crystal & case & method & remark & removal energy (at the easiest site found, with any ligands taken from the surface) [eV] \\
\hline
F-adsorbed Au(100) (θ = 23.8 F/nm², initially adsorbate-free surface) & removal of one surface atom as AuF2(g), 1.34 nm² cell & rev-vdW-DF2//r2SCAN+rVV10 & not checked against measurements; a rebuilt layer, which a real surface needn't reach; an upper bound & 2.06 \\